First-principles data

HSE06 ΔSCF on r²SCAN geometries run on wurtzite GaN, Cu_i, charge +1, atom: N with 4 Ga at 1.94 to 2.05 Å and 1 Cu at 2.00 Å, 2.0 Å from the defect (remark: such values missed their lab check) finished: binding-energy shift of the N 1s photoemission peak from its position in the defect-free material = 0.59 eV
PBEsol ΔSCF on r²SCAN geometries run on beta-Si3N4 (space group P63/m), C on Si's site next to Ge on Si's site, charge 0, atom: N with 1 C at 1.50 Å, 1 Si at 1.76 Å and 1 Ge at 1.84 Å, 1.5 Å from the defect (remark: such values missed their lab check) finished: ΔEB(N 1s) relative to the same site in the perfect lattice = 0.57 eV, N 1s core-level shift with respect to the site-averaged pristine bulk value = 0.29 eV
RPBE ΔSCF on r²SCAN+rVV10 geometries run on bare Ru(0001) surface, N atom (bonded to 2 C and Hf, and to Ru of the surface; one of 3 alike) of intact adsorbed Hf(NEtMe)4, coverage 0.63 per nm² (remark: not checked against measurements) finished: core-level N 1s binding-energy shift (relative to N bonded to 2 C and Hf in gaseous Hf(NEtMe)4, after adding the adsorbate-free surface's work function) = 0.79 eV
HSE06 ΔSCF on r²SCAN+rVV10 geometries run on a-SiO2 with OH coverage of 4.1 nm⁻², N atom (in C12H31MoN4; bonded to C and Mo; accepting an H bond from O; one of 2 alike) of reacted Mo(NtBu)2(NMe2)2 (turned into C12H31MoN4 (with H from the slab, on O)), coverage 0.34 per nm² (remark: not checked against measurements; one small patch, and a learned potential made the glass; the surface is metastable, as it has a lower form; other products may be lower) finished: core-level N 1s binding-energy shift (relative to N bonded to C and Mo in gaseous Mo(NtBu)2(NMe2)2) = 0.18 eV
PBEsol ΔSCF on r²SCAN geometries run on orthorhombic Si2N2O (space group Cmc21), v_O–N_O center, charge +1, atom: N with 2 Si at 1.61 Å, part of the defect (remark: such values missed their lab check) finished: binding-energy shift of the N 1s photoemission peak from its position in the defect-free material = -2.03 eV
PBEsol ΔSCF on r²SCAN+rVV10 geometries run on bare monoclinic HfO2(-111), N atom (in C2H6N; bonded to 2 C, and to Hf of the surface) of reacted SiMe2(NMe2)2 (split into C4H12NSi (on Hf and O) and C2H6N (on Hf)), coverage 0.76 per nm² (remark: not checked against measurements; other products may be lower) finished: N 1s XPS chemical shift vs. N bonded to 2 C and one Si in gas-phase BDMADMS = -1.24 eV
r²SCAN ΔSCF run on diamond cubic Si, C_i–N_Si center, charge +1, atom: N with 3 Si at 1.70 to 1.80 Å, part of the defect (remark: such values missed their lab check; one k-point can split like atoms by about 0.3 eV) finished: N 1s binding energy minus that of nitrogen substituting for silicon in charge state -1 = 0.79 eV, initial-state N 1s binding-energy shift with respect to the N_Si defect with charge -1 = 0.49 eV, final-state screening term in ΔEB(N 1s) relative to N_Si(q = -1) = 0.30 eV
HSE06 ΔSCF on r²SCAN geometries run on 2H-AlN, Al_i, charge -1, atom: N with 5 Al at 1.80 to 2.07 Å, 1.8 Å from the defect (remark: such values missed their lab check) finished: binding-energy shift of the N 1s photoemission peak from its position in the defect-free material = -0.93 eV
HSE06 ΔSCF on r²SCAN+rVV10 geometries run on a-Al2O3 with OH coverage of 7.2 nm⁻², N atom (bonded to H and 2 C) of intact adsorbed imidazole, coverage 0.90 per nm² (remark: not checked against measurements; one small patch, and a learned potential made the glass; the surface is metastable, as it has a lower form) finished: core-level N 1s binding-energy shift (relative to N bonded to H and 2 C in gaseous imidazole) = 0.71 eV